Computed values

r2SCAN predicts that CdZnSiS4 (Imma, no. 74) has a formation energy per atom of -0.64 eV per atom.
PBEsol predicts that HfTa2WO8 (P-1, no. 2) has a formation energy per atom of -2.65 eV per atom.
PET-OMat-S (machine-learned potential) predicts that NaMnP (P4/nmm, no. 129) has a formation energy per atom of -0.48 eV per atom.
PBEsol predicts that NiCu2 (Immm, no. 71) has a formation energy per atom of 0.02 eV per atom.